Computed values

Within DFT (r2SCAN), Sr2ZrPt7Ge3 (#119) is found to have an electrons per atom (filled shells, Zr 4d) of 2.9, a band centre from the Fermi level (filled shells, Zr 4d) of -3.87 eV, an electrons per atom (filled shells, Pt 5d) of 9.0, a band centre from the Fermi level (filled shells, Pt 5d) of -3.72 eV, an electrons per atom (filled shells, Ge 4s) of 1.5 and a band centre from the Fermi level (filled shells, Ge 4s) of -9.20 eV. Within r2SCAN+rVV10, LiSn2Br6 (#58) is found to have an electrons per atom (filled shells, Sn 5s) of 1.8, a band centre from the Fermi level (filled shells, Sn 5s) of -5.70 eV, an electrons per atom (filled shells, Sn 5p) of 1.6, an electrons per atom (filled shells, Br 4p) of 5.4 and a band centre from the Fermi level (filled shells, Br 4p) of -2.77 eV. Within r2SCAN+rVV10, Rb2PbUTe4 (#10) is found to have an electrons per atom (filled shells, U 5f) of 2.9, a band centre from the valence band top (filled shells, U 5f) of -0.71 eV, an electrons per atom (filled shells, Te 5s) of 1.7, a band centre from the valence band top (filled shells, Te 5s) of -10.34 eV, an electrons per atom (filled shells, Te 5p) of 4.6 and a band centre from the valence band top (filled shells, Te 5p) of -1.84 eV. Sc12Ni6Bi (Im-3) was studied in DFT (r2SCAN), where its electrons per atom (filled shells, Sc 3d) equals 1.9, its band centre from the Fermi level (filled shells, Sc 3d) equals -1.48 eV, its electrons per atom (filled shells, Ni 3d) equals 8.9, its band centre from the Fermi level (filled shells, Ni 3d) equals -2.21 eV, its electrons per atom (filled shells, Bi 6s) equals 1.7 and its band centre from the Fermi level (filled shells, Bi 6s) equals -11.69 eV. Mo4MnSiB2 (#140) was studied in DFT (r2SCAN), where its electrons per atom (filled shells, Mo 4d) equals 5.3, its band centre from the Fermi level (filled shells, Mo 4d) equals -3.16 eV, its electrons per atom (filled shells, Mn 3d) equals 5.7, its band centre from the Fermi level (filled shells, Mn 3d) equals -2.76 eV, its electrons per atom (filled shells, Si 3p) equals 2.8 and its band centre from the Fermi level (filled shells, Si 3p) equals -4.26 eV. Within DFT (r2SCAN), ScPd3Ga2 (P-3m1) is found to have an electrons per atom (filled shells, Sc 3d) of 1.7, a band centre from the Fermi level (filled shells, Sc 3d) of -2.82 eV, an electrons per atom (filled shells, Pd 4d) of 9.3, a band centre from the Fermi level (filled shells, Pd 4d) of -3.66 eV, an electrons per atom (filled shells, Ga 4s) of 1.1 and a band centre from the Fermi level (filled shells, Ga 4s) of -7.23 eV. BaAg2SiTe2Se2 (#5) was studied in r2SCAN+rVV10, where its electrons per atom (filled shells, Ag 4d) equals 9.9, its band centre from the valence band top (filled shells, Ag 4d) equals -4.66 eV, its electrons per atom (filled shells, Ba 5p) equals 6.0, its band centre from the valence band top (filled shells, Ba 5p) equals -14.20 eV, its electrons per atom (filled shells, Si 3p) equals 2.4 and its electrons per atom (filled shells, Te 5s) equals 1.8. La2Rh3Ir (R-3m) was studied in DFT (r2SCAN), where its electrons per atom (filled shells, La 5d) equals 2.2, its band centre from the Fermi level (filled shells, La 5d) equals -2.73 eV, its electrons per atom (filled shells, La 4f) equals 0.3, its band centre from the Fermi level (filled shells, La 4f) equals -1.85 eV, its electrons per atom (filled shells, Rh 4d) equals 8.2 and its band centre from the Fermi level (filled shells, Rh 4d) equals -2.36 eV. Within DFT (r2SCAN), Mg2Pt5ZnSi2 (P4/mbm) is found to have an electrons per atom (filled shells, Pt 5d) of 9.1, a band centre from the Fermi level (filled shells, Pt 5d) of -4.31 eV, an electrons per atom (filled shells, Zn 3d) of 10, a band centre from the Fermi level (filled shells, Zn 3d) of -7.71 eV, an electrons per atom (filled shells, Si 3p) of 3.1 and a band centre from the Fermi level (filled shells, Si 3p) of -5.55 eV. CrPO4·H2O (#15) was studied in r2SCAN+U, where its electrons per atom (filled shells, Cr 3d) equals 4.0, its band centre from the valence band top (filled shells, Cr 3d) equals -2.68 eV, its electrons per atom (filled shells, H 1s) equals 0.4, its band centre from the valence band top (filled shells, H 1s) equals -8.64 eV, its electrons per atom (filled shells, P 3p) equals 1.0 and its band centre from the valence band top (filled shells, P 3p) equals -5.93 eV. HfPdAu (#12) was studied in DFT (r2SCAN), where its electrons per atom (filled shells, Hf 5d) equals 3.0, its band centre from the Fermi level (filled shells, Hf 5d) equals -3.04 eV, its electrons per atom (filled shells, Pd 4d) equals 9.2, its band centre from the Fermi level (filled shells, Pd 4d) equals -3.33 eV, its electrons per atom (filled shells, Au 5d) equals 9.5 and its band centre from the Fermi level (filled shells, Au 5d) equals -5.46 eV. Within DFT (r2SCAN), Na7Ta(SO4)6 (#148) is found to have an electrons per atom (filled shells, Ta 5d) of 2.4, a band centre from the valence band top (filled shells, Ta 5d) of -4.98 eV, an electrons per atom (filled shells, S 3p) of 1.2, a band centre from the valence band top (filled shells, S 3p) of -5.78 eV, an electrons per atom (filled shells, O 2p) of 4.9 and a band centre from the valence band top (filled shells, O 2p) of -2.62 eV. Cs4H2IBr (P2/m) was studied in r2SCAN+rVV10, where its electrons per atom (filled shells, Cs 5p) equals 6.0, its band centre from the valence band top (filled shells, Cs 5p) equals -8.08 eV, its electrons per atom (filled shells, H 1s) equals 1.6, its band centre from the valence band top (filled shells, H 1s) equals -0.16 eV, its electrons per atom (filled shells, I 5p) equals 5.7 and its band centre from the valence band top (filled shells, I 5p) equals -1.61 eV. LiCuP4O12 (Cc) was studied in DFT (r2SCAN), where its electrons per atom (filled shells, Cu 3d) equals 9.0, its band centre from the valence band top (filled shells, Cu 3d) equals -2.43 eV, its electrons per atom (filled shells, P 3p) equals 1.1, its band centre from the valence band top (filled shells, P 3p) equals -5.84 eV, its electrons per atom (filled shells, O 2p) equals 5.0 and its band centre from the valence band top (filled shells, O 2p) equals -3.11 eV. Within DFT (r2SCAN), Bi4Nb2O11 (#2) is found to have an electrons per atom (filled shells, O 2p) of 4.9 and a band centre from the valence band top (filled shells, O 2p) of -2.64 eV. Within DFT (r2SCAN), Ca3Au2Al4 (#12) is found to have an electrons per atom (filled shells, Au 5d) of 9.6, a band centre from the Fermi level (filled shells, Au 5d) of -5.25 eV, an electrons per atom (filled shells, Al 3p) of 2.7 and a band centre from the Fermi level (filled shells, Al 3p) of -2.25 eV. La2PtAl6 (P-3m1) was studied in DFT (r2SCAN), where its electrons per atom (filled shells, Al 3p) equals 2.0 and its band centre from the Fermi level (filled shells, Al 3p) equals -3.06 eV. Rh3Pb2S2 (#166) was studied in DFT (r2SCAN), where its electrons per atom (filled shells, S 3p) equals 4.4 and its band centre from the Fermi level (filled shells, S 3p) equals -4.42 eV. RhPt2Cu (#166) was studied in DFT (r2SCAN), where its electrons per atom (filled shells, Rh 4d) equals 8.2, its band centre from the Fermi level (filled shells, Rh 4d) equals -2.74 eV, its electrons per atom (filled shells, Pt 5d) equals 9.0, its band centre from the Fermi level (filled shells, Pt 5d) equals -3.65 eV, its electrons per atom (filled shells, Cu 3d) equals 9.7 and its band centre from the Fermi level (filled shells, Cu 3d) equals -2.45 eV. Within r2SCAN+rVV10, FrAg5Cl6 (#12) is found to have an electrons per atom (filled shells, Ag 4d) of 9.9, a band centre from the valence band top (filled shells, Ag 4d) of -2.36 eV, an electrons per atom (filled shells, Cl 3p) of 5.6 and a band centre from the valence band top (filled shells, Cl 3p) of -3.15 eV. Within r2SCAN+rVV10, Cs3AuCl2 (#71) is found to have an electrons per atom (filled shells, Cs 5p) of 6.0, a band centre from the valence band top (filled shells, Cs 5p) of -7.49 eV, an electrons per atom (filled shells, Au 5d) of 10, a band centre from the valence band top (filled shells, Au 5d) of -1.36 eV, an electrons per atom (filled shells, Cl 3p) of 5.8 and a band centre from the valence band top (filled shells, Cl 3p) of -1.90 eV. Within r2SCAN+rVV10, C6H6LaNO8S (#2) is found to have an electrons per atom (filled shells, N 2p) of 2.6, a band centre from the valence band top (filled shells, N 2p) of -6.91 eV, an electrons per atom (filled shells, H 1s) of 0.6, a band centre from the valence band top (filled shells, H 1s) of -6.20 eV, an electrons per atom (filled shells, La 5d) of 1.1 and a band centre from the valence band top (filled shells, La 5d) of -4.18 eV. Within r2SCAN+rVV10, C19H14Au2Cl2NP (#2) is found to have an electrons per atom (filled shells, N 2p) of 3.0, a band centre from the valence band top (filled shells, N 2p) of -4.92 eV, an electrons per atom (filled shells, H 1s) of 0.7, a band centre from the valence band top (filled shells, H 1s) of -5.48 eV, an electrons per atom (filled shells, Au 5d) of 9.5 and a band centre from the valence band top (filled shells, Au 5d) of -2.28 eV. Mo2Cr4Ge3C3 (C2/c) was studied in DFT (r2SCAN), where its electrons per atom (filled shells, Mo 4d) equals 5.2, its band centre from the Fermi level (filled shells, Mo 4d) equals -3.70 eV, its electrons per atom (filled shells, Cr 3d) equals 5.0, its band centre from the Fermi level (filled shells, Cr 3d) equals -2.54 eV, its electrons per atom (filled shells, Ge 4s) equals 1.4 and its band centre from the Fermi level (filled shells, Ge 4s) equals -9.08 eV.